Calculated properties

A Zr_Zn center in ZnO (charge state +2, free-carrier scattering neglected, defect concentration 1 × 10²⁰ cm⁻³) was studied in r²SCAN + T-matrix and Boltzmann transport (remark: this method missed its lab check on dopants that give free carriers; the defect's scattering is probably a little low; the change in the bonds probably reaches beyond the atoms calculated), where its average defect scattering rate of 1.5 THz phonons from the force-constant difference alone equals 97 ns⁻¹, its average defect scattering rate of 2 THz phonons from the force-constant difference alone equals 39 ns⁻¹, its average defect scattering rate of 3 THz phonons from the force-constant difference alone equals 43 ns⁻¹ and its average defect scattering rate of 4 THz phonons from the force-constant difference alone equals 35 ns⁻¹.

Within HSE06 (partly with r²SCAN force constants) + T-matrix and Boltzmann transport, a Ni_Si center in zinc-blende SiC (charge state +2, free-carrier scattering neglected, defect concentration 1 × 10²⁰ cm⁻³) (remark: the same calculation in r2SCAN missed its lab check on dopants that give free carriers; the defect's scattering is probably a little low; from a small supercell, whose images affect the defect strongly) is found to have an average defect scattering rate of 2 THz phonons from the force-constant difference alone of 0.16 ns⁻¹, an average defect scattering rate of 3 THz phonons from the force-constant difference alone of 0.82 ns⁻¹, an average defect scattering rate of 4 THz phonons from the force-constant difference alone of 2.6 ns⁻¹, an average defect scattering rate of 6 THz phonons from the force-constant difference alone of 12 ns⁻¹, an average defect scattering rate of 8 THz phonons from the force-constant difference alone of 84 ns⁻¹ and an average defect scattering rate of 12 THz phonons from the force-constant difference alone of 70 ns⁻¹.

P on Ga's site in alpha-Ga2O3 (R-3c) (charge +2, no free-carrier scattering, 1e20 defects/cm³) was studied in PBEsol (partly with r²SCAN force constants) + T-matrix and Boltzmann transport (remark: the same calculation in r2SCAN missed its lab check on dopants that give free carriers; the defect's scattering is probably a little low), where its average defect scattering rate of 1.5 THz phonons from the force-constant difference alone equals 0.71 ns⁻¹, its average defect scattering rate of 2 THz phonons from the force-constant difference alone equals 3.1 ns⁻¹, its average defect scattering rate of 3 THz phonons from the force-constant difference alone equals 53 ns⁻¹, its average defect scattering rate of 4 THz phonons from the force-constant difference alone equals 71 ns⁻¹, its average defect scattering rate of 6 THz phonons from the force-constant difference alone equals 74 ns⁻¹ and its average defect scattering rate of 8 THz phonons from the force-constant difference alone equals 100 ns⁻¹.

Within HSE06 (partly with r²SCAN force constants) + T-matrix and Boltzmann transport, a B_Be center in α-BeO (charge state +1, free-carrier scattering neglected, defect concentration 1 × 10²⁰ cm⁻³) (remark: the same calculation in r2SCAN missed its lab check on dopants that give free carriers; the defect's scattering is probably a little low) is found to have an average defect scattering rate of 3 THz phonons from the force-constant difference alone of 0.032 ns⁻¹, an average defect scattering rate of 4 THz phonons from the force-constant difference alone of 0.13 ns⁻¹, an average defect scattering rate of 6 THz phonons from the force-constant difference alone of 1.1 ns⁻¹, an average defect scattering rate of 8 THz phonons from the force-constant difference alone of 4.9 ns⁻¹, an average defect scattering rate of 12 THz phonons from the force-constant difference alone of 42 ns⁻¹ and an average defect scattering rate of 16 THz phonons from the force-constant difference alone of 83 ns⁻¹.

Within PBEsol (partly with r²SCAN force constants) + T-matrix and Boltzmann transport, an As_C center in diamond (C) (charge state +1, free-carrier scattering neglected, defect concentration 1 × 10²⁰ cm⁻³) (remark: the same calculation in r2SCAN missed its lab check on dopants that give free carriers; from a small supercell, whose images affect the defect strongly) is found to have an average defect scattering rate of 4 THz phonons from the force-constant difference alone of 0.057 ns⁻¹, an average defect scattering rate of 6 THz phonons from the force-constant difference alone of 0.31 ns⁻¹, an average defect scattering rate of 8 THz phonons from the force-constant difference alone of 1.1 ns⁻¹, an average defect scattering rate of 12 THz phonons from the force-constant difference alone of 7.7 ns⁻¹, an average defect scattering rate of 16 THz phonons from the force-constant difference alone of 58 ns⁻¹ and an average defect scattering rate of 24 THz phonons from the force-constant difference alone of 54 ns⁻¹.

Within HSE06 (partly with r²SCAN force constants) + T-matrix and Boltzmann transport, a F_O center in rutile SnO₂ (charge state +1, free-carrier scattering neglected, defect concentration 1 × 10²⁰ cm⁻³) (remark: the same calculation in r2SCAN missed its lab check on dopants that give free carriers; the defect's scattering is probably a little low) is found to have an average defect scattering rate of 1.5 THz phonons from the force-constant difference alone of 0.21 ns⁻¹, an average defect scattering rate of 2 THz phonons from the force-constant difference alone of 0.87 ns⁻¹, an average defect scattering rate of 3 THz phonons from the force-constant difference alone of 8.6 ns⁻¹, an average defect scattering rate of 4 THz phonons from the force-constant difference alone of 15 ns⁻¹, an average defect scattering rate of 6 THz phonons from the force-constant difference alone of 24 ns⁻¹ and an average defect scattering rate of 8 THz phonons from the force-constant difference alone of 43 ns⁻¹.

A Re_Al center in alpha-Al₂O₃ (1 × 10^20 defects per cm^3, each with charge +1 and 3 unpaired electrons, no phonon scattering by free carriers) was studied in PBEsol (partly with r²SCAN force constants) + T-matrix and Boltzmann transport (remark: the same calculation in r2SCAN missed its lab check on dopants that give free carriers; the defect's scattering is probably a little low; leaves out scattering by the defect's spin or reorientation), where its average defect scattering rate of 2 THz phonons from the force-constant difference alone equals 0.37 ns⁻¹, its average defect scattering rate of 3 THz phonons from the force-constant difference alone equals 2.0 ns⁻¹, its average defect scattering rate of 4 THz phonons from the force-constant difference alone equals 6.3 ns⁻¹, its average defect scattering rate of 6 THz phonons from the force-constant difference alone equals 30 ns⁻¹, its average defect scattering rate of 8 THz phonons from the force-constant difference alone equals 50 ns⁻¹ and its average defect scattering rate of 12 THz phonons from the force-constant difference alone equals 110 ns⁻¹.

Within HSE06 (partly with r²SCAN force constants) + T-matrix and Boltzmann transport, an Y_B center in BN (F4̄3m, no. 216) (uncharged defects, concentration 1×10^20 cm^-3) (remark: the same calculation in r2SCAN missed its lab check; from a small supercell, whose images affect the defect strongly) is found to have an average defect scattering rate of 3 THz phonons from the force-constant difference alone of 1.8 ns⁻¹, an average defect scattering rate of 4 THz phonons from the force-constant difference alone of 7.1 ns⁻¹, an average defect scattering rate of 6 THz phonons from the force-constant difference alone of 77 ns⁻¹, an average defect scattering rate of 8 THz phonons from the force-constant difference alone of 550 ns⁻¹, an average defect scattering rate of 12 THz phonons from the force-constant difference alone of 200 ns⁻¹ and an average defect scattering rate of 16 THz phonons from the force-constant difference alone of 150 ns⁻¹.

Within PBEsol (partly with r²SCAN force constants) + T-matrix and Boltzmann transport, a Si_P center in zinc-blende BP (F4̄3m, no. 216) (charge state -1, free-carrier scattering neglected, defect concentration 1 × 10²⁰ cm⁻³) (remark: the same calculation in r2SCAN missed its lab check on dopants that give free carriers; the change in the bonds probably reaches beyond the atoms calculated) is found to have an average defect scattering rate of 1.5 THz phonons from the force-constant difference alone of 0.0018 ns⁻¹, an average defect scattering rate of 2 THz phonons from the force-constant difference alone of 0.0057 ns⁻¹, an average defect scattering rate of 3 THz phonons from the force-constant difference alone of 0.030 ns⁻¹, an average defect scattering rate of 4 THz phonons from the force-constant difference alone of 0.11 ns⁻¹, an average defect scattering rate of 6 THz phonons from the force-constant difference alone of 2.1 ns⁻¹ and an average defect scattering rate of 8 THz phonons from the force-constant difference alone of 12 ns⁻¹.

A Sb_Ga center in GaAs (q = +1, 1 unpaired spin, defect density 1e20 cm⁻³, without phonon-carrier scattering) was studied in r²SCAN + T-matrix and Boltzmann transport (remark: this method missed its lab check on dopants that give free carriers; the defect's scattering is probably a little low; leaves out scattering by the defect's spin or reorientation), where its average defect scattering rate of 0.5 THz phonons from the force-constant difference alone equals 0.29 ns⁻¹, its average defect scattering rate of 1 THz phonons from the force-constant difference alone equals 10 ns⁻¹, its average defect scattering rate of 1.5 THz phonons from the force-constant difference alone equals 220 ns⁻¹, its average defect scattering rate of 2 THz phonons from the force-constant difference alone equals 80 ns⁻¹, its average defect scattering rate of 3 THz phonons from the force-constant difference alone equals 38 ns⁻¹ and its average defect scattering rate of 4 THz phonons from the force-constant difference alone equals 5.2 ns⁻¹.

A Zn_Cd center in CdTe (uncharged defects, concentration 1×10^20 cm^-3) was studied in r²SCAN + T-matrix and Boltzmann transport (remark: this method missed its lab check; a lower structure may have been missed; this charge state may not be the stable one), where its average defect scattering rate of 0.5 THz phonons from the force-constant difference alone equals 0.099 ns⁻¹, its average defect scattering rate of 1 THz phonons from the force-constant difference alone equals 7.0 ns⁻¹ and its average defect scattering rate of 1.5 THz phonons from the force-constant difference alone equals 23 ns⁻¹.

A Bᵢ center in Si (charge state +1, free-carrier scattering neglected, defect concentration 1 × 10²⁰ cm⁻³) was studied in r²SCAN + T-matrix and Boltzmann transport (remark: this method missed its lab check on dopants that give free carriers), where its average defect scattering rate of 1 THz phonons from the force-constant difference alone equals 0.0097 ns⁻¹, its average defect scattering rate of 1.5 THz phonons from the force-constant difference alone equals 0.067 ns⁻¹, its average defect scattering rate of 2 THz phonons from the force-constant difference alone equals 0.29 ns⁻¹, its average defect scattering rate of 3 THz phonons from the force-constant difference alone equals 4.0 ns⁻¹, its average defect scattering rate of 4 THz phonons from the force-constant difference alone equals 42 ns⁻¹ and its average defect scattering rate of 6 THz phonons from the force-constant difference alone equals 140 ns⁻¹.

Within HSE06 (partly with r²SCAN force constants) + T-matrix and Boltzmann transport, W on Ga's site in zinc-blende GaP (F-43m) (charge -1, no free-carrier scattering, 1e20 defects/cm³) (remark: the same calculation in r2SCAN missed its lab check on dopants that give free carriers; the defect's scattering is probably a little low; from a small supercell, whose images affect the defect strongly) is found to have an average defect scattering rate of 0.5 THz phonons from the force-constant difference alone of 0.0023 ns⁻¹, an average defect scattering rate of 1 THz phonons from the force-constant difference alone of 0.035 ns⁻¹, an average defect scattering rate of 1.5 THz phonons from the force-constant difference alone of 0.20 ns⁻¹, an average defect scattering rate of 2 THz phonons from the force-constant difference alone of 1.3 ns⁻¹ and an average defect scattering rate of 3 THz phonons from the force-constant difference alone of 25 ns⁻¹.

Within HSE06 (partly with r²SCAN force constants) + T-matrix and Boltzmann transport, a Se_O center in ZnInGaO₄ (R3m, no. 160) (1×10^20 uncharged defects per cm³ at oxygen positions with 1 Ga and 3 Zn in the first shell, ordered lattice) (remark: the same calculation in r2SCAN missed its lab check; the real, disordered material conducts heat much less well) is found to have an average defect scattering rate of 0.5 THz phonons from the force-constant difference alone of 0.0078 ns⁻¹, an average defect scattering rate of 1 THz phonons from the force-constant difference alone of 0.15 ns⁻¹, an average defect scattering rate of 1.5 THz phonons from the force-constant difference alone of 1.2 ns⁻¹, an average defect scattering rate of 2 THz phonons from the force-constant difference alone of 8.9 ns⁻¹, an average defect scattering rate of 3 THz phonons from the force-constant difference alone of 58 ns⁻¹ and an average defect scattering rate of 4 THz phonons from the force-constant difference alone of 51 ns⁻¹.

A Feᵢ center in AlN (charge state +2, free-carrier scattering neglected, defect concentration 1 × 10²⁰ cm⁻³) was studied in PBEsol (partly with r²SCAN force constants) + T-matrix and Boltzmann transport (remark: the same calculation in r2SCAN missed its lab check on dopants that give free carriers; the defect's scattering is probably a little low), where its average defect scattering rate of 2 THz phonons from the force-constant difference alone equals 0.25 ns⁻¹, its average defect scattering rate of 3 THz phonons from the force-constant difference alone equals 1.2 ns⁻¹, its average defect scattering rate of 4 THz phonons from the force-constant difference alone equals 3.7 ns⁻¹, its average defect scattering rate of 6 THz phonons from the force-constant difference alone equals 48 ns⁻¹, its average defect scattering rate of 8 THz phonons from the force-constant difference alone equals 99 ns⁻¹ and its average defect scattering rate of 12 THz phonons from the force-constant difference alone equals 110 ns⁻¹.

Within r²SCAN + T-matrix and Boltzmann transport, a Te_Ge center in Ge (charge state +2, free-carrier scattering neglected, defect concentration 1 × 10²⁰ cm⁻³) (remark: this method missed its lab check on dopants that give free carriers) is found to have an average defect scattering rate of 0.5 THz phonons from the force-constant difference alone of 0.012 ns⁻¹, an average defect scattering rate of 1 THz phonons from the force-constant difference alone of 0.22 ns⁻¹, an average defect scattering rate of 1.5 THz phonons from the force-constant difference alone of 1.8 ns⁻¹, an average defect scattering rate of 2 THz phonons from the force-constant difference alone of 18 ns⁻¹, an average defect scattering rate of 3 THz phonons from the force-constant difference alone of 14 ns⁻¹ and an average defect scattering rate of 4 THz phonons from the force-constant difference alone of 5.2 ns⁻¹.

Within PBEsol (partly with r²SCAN force constants) + T-matrix and Boltzmann transport, an As_Al center in AlSb (uncharged defects, concentration 1×10^20 cm^-3) (remark: the same calculation in r2SCAN missed its lab check; from a small supercell, whose images affect the defect strongly) is found to have an average defect scattering rate of 0.5 THz phonons from the force-constant difference alone of 0.37 ns⁻¹, an average defect scattering rate of 1 THz phonons from the force-constant difference alone of 14 ns⁻¹, an average defect scattering rate of 1.5 THz phonons from the force-constant difference alone of 110 ns⁻¹, an average defect scattering rate of 2 THz phonons from the force-constant difference alone of 42 ns⁻¹ and an average defect scattering rate of 3 THz phonons from the force-constant difference alone of 14 ns⁻¹.

Within PBEsol (partly with r²SCAN force constants) + T-matrix and Boltzmann transport, a Fᵢ center in bixbyite In₂O₃ (charge state -1, free-carrier scattering neglected, defect concentration 1 × 10²⁰ cm⁻³) (remark: the same calculation in r2SCAN missed its lab check on dopants that give free carriers; the defect's scattering is probably a little low) is found to have an average defect scattering rate of 0.5 THz phonons from the force-constant difference alone of 0.032 ns⁻¹, an average defect scattering rate of 1 THz phonons from the force-constant difference alone of 0.41 ns⁻¹, an average defect scattering rate of 1.5 THz phonons from the force-constant difference alone of 1.7 ns⁻¹, an average defect scattering rate of 2 THz phonons from the force-constant difference alone of 4.8 ns⁻¹, an average defect scattering rate of 3 THz phonons from the force-constant difference alone of 20 ns⁻¹ and an average defect scattering rate of 4 THz phonons from the force-constant difference alone of 24 ns⁻¹.

Within HSE06 (partly with r²SCAN force constants) + T-matrix and Boltzmann transport, Y on Hf's site in monoclinic HfO2 (P21/c) (charge -1, no free-carrier scattering, 1e20 defects/cm³) (remark: the same calculation in r2SCAN missed its lab check on dopants that give free carriers; the defect's scattering is probably a little low; the host's anharmonic force constants fit less well than usual) is found to have an average defect scattering rate of 1.5 THz phonons from the force-constant difference alone of 0.53 ns⁻¹, an average defect scattering rate of 2 THz phonons from the force-constant difference alone of 1.7 ns⁻¹, an average defect scattering rate of 3 THz phonons from the force-constant difference alone of 8.7 ns⁻¹, an average defect scattering rate of 4 THz phonons from the force-constant difference alone of 20 ns⁻¹, an average defect scattering rate of 6 THz phonons from the force-constant difference alone of 27 ns⁻¹ and an average defect scattering rate of 8 THz phonons from the force-constant difference alone of 56 ns⁻¹.

C on P's site in zinc-blende InP (F-43m) (charge -1, no free-carrier scattering, 1e20 defects/cm³) was studied in PBEsol (partly with r²SCAN force constants) + T-matrix and Boltzmann transport (remark: the same calculation in r2SCAN missed its lab check on dopants that give free carriers; the defect's scattering is probably a little low), where its average defect scattering rate of 0.5 THz phonons from the force-constant difference alone equals 0.0052 ns⁻¹, its average defect scattering rate of 1 THz phonons from the force-constant difference alone equals 0.24 ns⁻¹, its average defect scattering rate of 1.5 THz phonons from the force-constant difference alone equals 6.7 ns⁻¹, its average defect scattering rate of 2 THz phonons from the force-constant difference alone equals 42 ns⁻¹ and its average defect scattering rate of 3 THz phonons from the force-constant difference alone equals 26 ns⁻¹.